compound, space group, case, functional, result
SrMg2N2, P-3m1, -, DFT-r2SCAN, "rms displacement of Sr along c at 298 K 0.084 Å; u_rms,⊥c(Sr, 298 K) 0.077 Å; rms displacement of Mg along c at 298 K 0.071 Å; u_rms,⊥c(Mg, 298 K) 0.076 Å; rms displacement of N along c at 298 K 0.077 Å; u_rms,⊥c(N, 298 K) 0.073 Å"
Fe2Si, "P-3m1, trigonal", "XPS Si 2p signal, reference: silicon, in space group 227", DFT-r2SCAN, binding energy relative to the Fermi level 99.47 eV; XPS binding energy shift 0.68 eV; ΔBE (initial-state contribution) 0.71 eV; screening contribution to ΔE_B -0.03 eV